Relaxed structures from a DFT study of As on Al's site at the Al core of the 90° Shockley partial in AlAs (F-43m)

They can include metastable forms and reference structures, such as a clean host or a free molecule. Learned potentials proposed many of the starting structures, and made any amorphous part.

The defect in the dipole's cell (Al287As289, charge -2), relaxed in r2SCAN:
576
Lattice="19.6482 -19.728 0.0167 22.0094 19.728 -0.0284 0 0 16.0645" pbc="T T T"
As 20.441 -16.863 0.029
Al 22.743 -16.048 0.021
As 15.68 -13.563 0.029
Al 18.003 -12.741 0.025
As 10.992 -10.275 0.036
As 17.976 -10.274 0.016
Al 20.299 -9.455 0.008
Al 13.324 -9.431 0.012
As 20.336 -6.991 0.006
Al 29.486 -6.274 0.013
Al 8.61 -6.13 0.034
Al 15.714 -6.149 0.005
As 29.513 -3.855 0.004
As 8.513 -3.679 0.04
Al 3.819 -2.863 0.027
Al 18.209 -2.87 -0.001
As 38.176 -0.42 0.02
Al 7.848 0.343 0.05
Al 1.119 0.407 0.037
As 7.628 2.838 0.016
As 35.465 2.83 0.034
As 21.204 2.873 -0.01
Al 23.541 3.703 -0.011
Al 37.781 3.693 0.017
As 30.666 6.086 0.032
As 16.753 6.202 0
As 23.644 6.165 -0.003
Al 19.05 7.01 -0.004
Al 25.979 6.974 0.004
Al 32.997 6.957 0.022
As 26.005 9.441 0.005
As 19.063 9.462 0.004
Al 14.449 10.241 0.017
Al 21.366 10.287 -0.001
Al 28.332 10.27 0.018
As 21.32 12.745 0.001
As 28.3 12.736 0.006
Al 16.687 13.55 0.018
Al 23.628 13.568 0
As 23.515 16.026 -0.002
Al 18.842 16.855 0.01
As 36.222 -3.728 0.054
Al 31.766 -2.956 0.114
As 31.46 -0.588 0.106
As 3.459 -0.42 0.087
Al 35.799 0.35 0.119
Al 30.67 3.583 0.071
As 14.411 12.685 0.053
Al 13.971 0.61 0.245
Al 11.635 0.606 1.327
As 12.251 -3.574 1.863
Al 24.381 0.411 1.924
As 10.973 2.932 1.908
As 16.981 -16.85 2.041
Al 19.289 -16.026 2.036
As 19.18 -13.564 2.027
As 26.068 -13.533 1.985
Al 14.479 -12.765 2.038
Al 21.491 -12.749 2.015
As 14.476 -10.278 2.027
As 21.45 -10.288 2.011
As 28.339 -10.282 1.988
Al 23.758 -9.469 1.999
Al 30.656 -9.517 2.002
Al 9.831 -9.409 2.046
Al 16.811 -9.449 2.025
As 30.642 -7.09 2.002
As 16.853 -6.978 2.026
As 23.778 -7.011 2.002
As 9.841 -6.915 2.038
Al 19.191 -6.161 2.015
Al 26.084 -6.192 1.999
Al 12.187 -6.061 1.962
As 5.03 -3.679 2.046
As 19.326 -3.698 2.017
As 26.173 -3.736 1.996
Al 21.669 -2.862 1.998
Al 28.48 -2.929 1.998
Al 14.694 -2.818 1.988
As 28.823 -0.486 2.015
As 22.017 -0.413 1.986
Al 17.537 0.41 2.027
Al 39.331 0.417 2.004
As 4.227 2.855 2.019
As 17.767 2.871 1.996
As 24.708 2.866 1.985
Al 27.089 3.649 1.986
Al 6.484 3.749 1.976
Al 20.073 3.706 1.999
Al 13.237 3.797 1.963
As 27.153 6.129 2.003
As 34.158 6.074 2.024
As 13.299 6.232 1.996
As 20.18 6.167 2.003
Al 29.503 6.938 2.041
Al 8.716 7.007 1.954
Al 15.604 7 2.006
Al 22.493 6.997 2.003
As 15.608 9.444 2.018
As 29.52 9.432 2.025
As 22.522 9.46 2.008
Al 17.902 10.273 2.01
Al 24.841 10.284 2.01
As 17.856 12.724 2.013
As 24.808 12.749 2.011
Al 20.148 13.559 2.009
Al 27.13 13.587 2.016
As 20.031 16.012 2.003
Al 22.318 16.848 2.001
As 22.007 19.303 2.005
Al 32.911 -6.212 2.076
As 32.863 -3.77 2.143
Al 7.355 -2.803 2.083
Al 35.101 -2.809 2.064
As 15.261 -0.422 2.061
As 34.576 -0.434 2.069
Al 4.645 0.404 2.083
As 31.806 2.736 2.119
Al 34.217 3.562 2.052
As 7.021 -0.359 2.228
Al 31.241 0.301 2.297
As 11.773 -0.383 3.66
Al 11.193 -2.758 3.934
Al 27.674 0.397 3.922
Al 35.907 0.38 3.892
Al 9.872 3.779 3.944
As 20.444 -16.856 4.048
Al 22.744 -16.032 4.043
As 15.693 -13.559 4.039
As 22.634 -13.574 4.028
Al 18.013 -12.738 4.033
Al 24.93 -12.746 4.009
As 10.992 -10.281 4.048
As 17.983 -10.275 4.028
As 24.887 -10.296 4.01
Al 20.304 -9.457 4.02
Al 27.19 -9.494 3.998
Al 13.314 -9.403 4.025
As 27.184 -7.057 4.004
As 20.338 -6.996 4.018
As 13.333 -6.909 4.003
Al 29.5 -6.332 4.006
Al 22.655 -6.168 4.008
Al 15.693 -6.122 4.031
Al 8.683 -6.014 4.049
As 29.493 -3.921 3.985
As 15.795 -3.655 4.038
As 22.775 -3.709 4.008
As 36.271 -3.739 4.027
Al 3.791 -2.879 4.043
Al 18.179 -2.852 4.021
Al 25.095 -2.882 3.998
As 3.441 -0.427 4.048
As 25.367 -0.427 3.991
As 38.26 -0.417 4.025
Al 1.123 0.415 4.029
Al 14.075 0.392 4.031
Al 20.909 0.421 4.019
As 28.219 2.824 4.028
As 35.495 2.844 4.042
As 14.329 2.865 3.954
As 21.215 2.875 4.001
As 7.572 3.011 4.002
Al 16.627 3.692 3.997
Al 23.55 3.705 3.991
Al 37.803 3.703 4.018
As 9.865 6.226 3.954
As 16.725 6.152 4.009
As 23.655 6.172 4.005
Al 32.996 6.949 4.028
Al 12.162 7.02 4.001
Al 19.028 6.981 4.009
Al 25.989 6.991 4.004
As 19.051 9.438 4.012
As 12.154 9.454 4.007
As 26.026 9.467 4.013
Al 14.459 10.246 4.023
Al 21.355 10.272 4.015
Al 28.359 10.311 4.022
As 14.432 12.685 4.041
As 21.311 12.73 4.015
As 28.36 12.8 4.018
Al 16.71 13.542 4.022
Al 23.618 13.556 4.016
As 23.496 16.013 4.013
Al 18.884 16.855 4.015
As 8.712 -3.5 4.062
As 18.565 -0.409 4.076
Al 30.65 3.574 4.108
As 30.659 6.077 4.071
Al 31.716 -3.034 4.189
Al 8.043 0.611 4.293
As 31.249 -0.623 4.713
Al 10.36 0.602 5.397
As 28.929 -0.613 5.759
As 10.996 2.934 5.928
As 19.174 -13.561 6.046
As 26.07 -13.527 6.032
Al 14.517 -12.725 6.044
Al 21.484 -12.743 6.036
As 14.492 -10.251 6.03
As 21.448 -10.282 6.031
As 28.343 -10.273 6.007
Al 23.753 -9.453 6.014
Al 30.653 -9.493 6.03
Al 16.826 -9.44 6.034
As 30.647 -7.06 6.035
As 16.864 -6.977 6.027
As 23.777 -7 6.018
Al 19.198 -6.161 6.025
Al 26.089 -6.204 6.012
Al 12.185 -6.057 6.032
As 26.169 -3.755 6.009
As 5.005 -3.707 6.045
As 19.328 -3.702 6.02
As 12.242 -3.565 6.031
Al 28.487 -3.025 5.979
Al 21.667 -2.868 6.017
Al 35.146 -2.92 6.033
Al 7.317 -2.816 6.05
As 34.906 -0.456 5.951
As 22.005 -0.418 6.029
Al 24.322 0.44 6.003
Al 39.374 0.429 6.018
As 4.224 2.873 6.044
As 17.758 2.867 6.005
As 24.679 2.888 6.013
Al 6.498 3.75 6.034
Al 13.282 3.731 5.974
Al 20.072 3.697 6.005
Al 27.042 3.702 6.001
As 13.299 6.182 5.993
As 20.178 6.161 6.015
As 27.136 6.168 6.024
As 34.204 6.156 6.038
Al 8.721 7.011 5.97
Al 15.599 6.988 6.016
Al 22.492 6.989 6.013
Al 29.486 6.97 6.048
As 15.607 9.436 6.028
As 22.52 9.452 6.021
As 29.513 9.455 6.036
Al 17.907 10.257 6.021
Al 24.839 10.272 6.022
As 17.869 12.705 6.019
As 24.799 12.734 6.023
Al 20.157 13.555 6.027
Al 27.119 13.565 6.022
As 20.047 16.012 6.024
Al 22.335 16.851 6.029
As 22.06 19.313 6.036
As 16.976 -16.846 6.062
Al 19.287 -16.023 6.058
Al 9.83 -9.407 6.052
As 9.84 -6.912 6.054
Al 32.949 -6.277 6.079
As 32.921 -3.844 6.136
Al 14.656 -2.79 6.065
As 6.742 -0.42 6.108
Al 4.475 0.41 6.09
Al 17.365 0.422 6.068
As 31.969 2.815 6.143
Al 34.305 3.683 6.052
As 14.976 -0.343 6.184
Al 32.659 0.429 6.41
As 10.205 -0.391 7.711
As 25.54 -0.415 7.936
Al 27.933 0.414 7.859
Al 35.975 0.388 7.949
Al 9.903 3.77 7.939
As 22.638 -13.558 8.046
Al 24.923 -12.691 8.018
As 17.98 -10.269 8.047
As 24.9 -10.245 8.024
Al 20.303 -9.45 8.04
Al 13.323 -9.427 8.042
Al 27.211 -9.446 8.011
As 13.363 -6.951 8.018
As 20.339 -6.987 8.037
As 27.231 -6.996 8.021
Al 22.66 -6.161 8.029
Al 29.545 -6.212 8.037
Al 15.712 -6.146 8.037
As 29.61 -3.751 8.027
As 36.28 -3.786 8.033
As 15.842 -3.688 8.031
As 22.789 -3.698 8.024
Al 18.202 -2.867 8.033
Al 25.116 -2.862 8.007
Al 10.837 -2.772 7.951
As 18.555 -0.421 8.032
As 38.29 -0.43 8.032
Al 20.879 0.426 8.019
As 7.651 2.859 8.002
As 21.195 2.879 8.025
As 28.249 2.857 7.985
As 14.437 3.008 7.995
Al 23.53 3.713 8.021
Al 37.807 3.706 8.047
Al 16.712 3.766 8.015
As 9.861 6.214 7.971
As 16.764 6.21 8.025
As 23.638 6.174 8.03
Al 12.169 6.992 7.999
Al 19.06 7.014 8.026
Al 25.972 6.985 8.036
Al 32.995 6.966 8.043
As 12.16 9.428 8.008
As 19.068 9.466 8.034
As 26.002 9.451 8.038
Al 14.463 10.228 8.042
Al 21.372 10.286 8.033
Al 28.331 10.275 8.046
As 21.324 12.743 8.038
As 28.301 12.743 8.038
Al 16.722 13.499 8.03
Al 23.633 13.565 8.037
As 23.52 16.023 8.04
Al 18.889 16.833 8.034
As 20.444 -16.854 8.072
Al 22.737 -16.021 8.061
As 15.685 -13.555 8.059
Al 18.01 -12.735 8.056
As 10.991 -10.268 8.066
Al 8.612 -6.124 8.066
As 8.52 -3.663 8.076
Al 3.821 -2.869 8.071
Al 1.131 0.417 8.1
Al 7.892 0.374 8.093
As 35.488 2.831 8.064
Al 30.653 3.625 8.09
As 30.657 6.113 8.057
As 14.433 12.668 8.077
Al 31.934 -3.02 8.204
As 3.465 -0.418 8.15
Al 13.951 0.616 8.285
As 32.497 -0.616 8.699
Al 11.627 0.64 9.415
As 34.759 -0.608 9.835
As 12.255 -3.572 9.903
As 28.816 -0.474 9.913
As 11.062 3.011 9.926
Al 6.505 3.78 9.944
As 26.069 -13.509 10.011
As 21.453 -10.279 10.046
As 28.338 -10.264 10.016
Al 23.761 -9.453 10.041
Al 30.657 -9.518 10.028
As 30.642 -7.09 10.033
As 23.788 -6.996 10.036
Al 19.191 -6.16 10.046
Al 26.098 -6.182 10.027
Al 12.189 -6.059 9.996
As 19.326 -3.696 10.048
As 26.193 -3.722 10.016
Al 21.668 -2.86 10.029
Al 28.505 -2.933 10.023
Al 14.696 -2.819 10.025
As 22.016 -0.409 10.014
Al 24.376 0.425 9.962
As 17.768 2.875 10.038
As 24.7 2.876 10.017
Al 20.074 3.71 10.041
Al 27.075 3.668 10.025
Al 13.314 3.846 9.975
As 27.148 6.143 10.037
As 34.152 6.08 10.047
As 20.179 6.172 10.041
As 13.328 6.27 10.025
Al 8.717 7.03 9.966
Al 15.632 7.017 10.036
Al 22.493 7 10.043
As 22.523 9.463 10.046
Al 17.917 10.275 10.047
Al 24.843 10.287 10.049
Al 20.157 13.556 10.048
As 20.037 16.012 10.049
Al 22.325 16.85 10.047
As 16.987 -16.843 10.078
Al 19.296 -16.018 10.079
As 19.178 -13.558 10.062
Al 14.479 -12.765 10.067
Al 21.488 -12.739 10.055
As 14.475 -10.278 10.057
Al 9.831 -9.402 10.077
Al 16.811 -9.449 10.057
As 16.853 -6.978 10.057
As 9.841 -6.907 10.071
Al 32.937 -6.312 10.127
As 5.039 -3.669 10.087
Al 35.149 -3.038 10.058
As 15.238 -0.419 10.11
Al 17.52 0.414 10.073
Al 39.333 0.429 10.056
As 31.765 2.784 10.142
As 4.241 2.893 10.057
Al 34.2 3.576 10.061
Al 29.493 6.959 10.072
As 29.517 9.447 10.055
As 15.624 9.454 10.052
As 17.865 12.724 10.056
As 24.811 12.753 10.051
Al 27.135 13.589 10.053
As 22.007 19.306 10.064
As 32.896 -3.887 10.238
Al 7.383 -2.836 10.153
As 6.933 -0.383 10.235
Al 4.571 0.449 10.169
Al 31.065 0.402 10.381
As 8.72 0.981 11.301
As 11.746 -0.382 11.746
Al 27.725 0.387 11.915
Al 9.939 3.888 11.929
Al 24.932 -12.758 12.049
As 24.887 -10.304 12.046
Al 27.187 -9.494 12.033
As 27.18 -7.057 12.036
As 20.339 -6.997 12.048
As 13.336 -6.911 12.035
Al 29.497 -6.334 12.04
Al 22.656 -6.165 12.041
As 29.491 -3.92 12.014
As 22.781 -3.706 12.033
Al 25.102 -2.878 12.024
Al 11.184 -2.773 11.972
As 25.403 -0.424 12.002
As 38.118 -0.421 11.998
Al 35.732 0.404 12.007
As 28.224 2.824 12.048
As 14.328 2.875 11.992
As 21.217 2.876 12.041
As 7.643 3.052 11.958
Al 16.63 3.695 12.041
Al 23.553 3.702 12.037
Al 37.792 3.691 12.047
As 16.725 6.155 12.048
As 23.656 6.17 12.043
As 9.877 6.302 11.98
Al 12.187 7.041 12.031
Al 25.992 6.987 12.049
As 12.16 9.468 12.038
Al 18.864 16.853 12.049
As 20.449 -16.855 12.086
Al 22.749 -16.029 12.091
As 15.678 -13.569 12.072
As 22.632 -13.572 12.065
Al 18.003 -12.745 12.068
As 10.993 -10.277 12.077
As 17.978 -10.28 12.06
Al 20.3 -9.459 12.054
Al 13.316 -9.403 12.058
Al 15.695 -6.125 12.064
Al 8.686 -6.012 12.088
As 36.26 -3.753 12.108
As 15.801 -3.657 12.071
As 8.714 -3.501 12.135
Al 3.792 -2.873 12.089
Al 18.184 -2.852 12.054
As 3.427 -0.426 12.132
As 18.574 -0.409 12.108
Al 1.108 0.414 12.1
Al 14.062 0.408 12.084
Al 20.921 0.42 12.057
As 35.454 2.855 12.057
Al 30.635 3.626 12.149
As 30.65 6.112 12.099
Al 19.028 6.985 12.05
Al 32.995 6.956 12.062
As 19.05 9.444 12.057
As 26.028 9.464 12.051
Al 14.473 10.227 12.069
Al 21.355 10.275 12.055
Al 28.359 10.312 12.061
As 14.442 12.654 12.108
As 21.309 12.734 12.059
As 28.363 12.801 12.055
Al 16.712 13.524 12.073
Al 23.618 13.559 12.058
As 23.495 16.016 12.056
Al 31.713 -3.032 12.223
As 31.213 -0.618 12.619
Al 10.222 0.592 13.405
As 28.9 -0.633 13.789
As 10.919 2.921 13.937
As 26.086 -13.61 14.037
As 28.331 -10.285 14.043
Al 23.748 -9.468 14.05
As 23.766 -7.014 14.05
Al 26.075 -6.213 14.046
As 26.146 -3.763 14.037
Al 28.467 -3.049 14.025
Al 21.678 -2.868 14.049
As 6.9 -0.341 14.046
Al 24.372 0.422 14.047
As 17.751 2.867 14.05
As 24.694 2.875 14.048
Al 13.239 3.7 14.005
Al 20.069 3.696 14.046
As 13.28 6.16 14.029
Al 8.712 7.003 14.012
As 16.954 -16.854 14.09
Al 19.274 -16.034 14.089
As 19.164 -13.571 14.079
Al 21.477 -12.753 14.073
Al 14.514 -12.726 14.082
As 14.492 -10.252 14.063
As 21.44 -10.291 14.064
Al 30.644 -9.505 14.063
Al 9.832 -9.412 14.088
Al 16.825 -9.442 14.068
As 30.624 -7.076 14.071
As 16.866 -6.979 14.059
As 9.842 -6.919 14.089
Al 32.921 -6.276 14.119
Al 19.201 -6.162 14.057
Al 12.186 -6.065 14.065
As 5.016 -3.698 14.078
As 19.337 -3.703 14.05
As 12.248 -3.575 14.061
Al 35.083 -2.915 14.104
Al 14.661 -2.796 14.097
Al 7.301 -2.727 14.125
As 34.815 -0.456 14.061
As 22.04 -0.421 14.054
Al 4.6 0.357 14.138
Al 17.377 0.42 14.101
Al 39.246 0.411 14.053
As 4.223 2.825 14.069
As 31.953 2.843 14.138
Al 6.505 3.639 14.081
Al 27.062 3.671 14.054
Al 34.277 3.69 14.099
As 27.145 6.146 14.061
As 20.176 6.16 14.053
As 34.203 6.162 14.07
Al 15.586 6.971 14.057
Al 22.493 6.987 14.051
Al 29.489 6.966 14.099
As 15.601 9.421 14.078
As 22.521 9.45 14.057
As 29.515 9.451 14.074
Al 17.896 10.262 14.066
Al 24.841 10.273 14.059
As 17.852 12.716 14.082
As 24.804 12.735 14.058
Al 20.142 13.564 14.064
Al 27.123 13.576 14.056
As 20.019 16.024 14.065
Al 22.311 16.856 14.063
As 21.967 19.312 14.061
As 32.866 -3.85 14.183
As 14.988 -0.347 14.214
Al 32.544 0.433 14.351
As 10.157 -0.417 15.707
Al 28.042 0.346 15.948
Al 24.932 -12.751 16.035
As 24.888 -10.299 16.049
Al 25.114 -2.858 16.048
Al 10.824 -2.794 15.968
As 25.58 -0.424 15.992
Al 20.902 0.419 16.042
As 28.274 2.815 16.03
As 14.396 3.01 16.037
Al 9.863 3.761 15.982
As 9.853 6.204 16.01
Al 12.159 6.984 16.037
As 12.152 9.421 16.043
As 22.637 -13.585 16.072
Al 27.188 -9.485 16.051
As 13.365 -6.955 16.051
As 27.182 -7.047 16.057
Al 22.657 -6.165 16.062
As 15.847 -3.691 16.063
As 22.789 -3.703 16.058
As 18.578 -0.427 16.055
Al 16.683 3.761 16.054
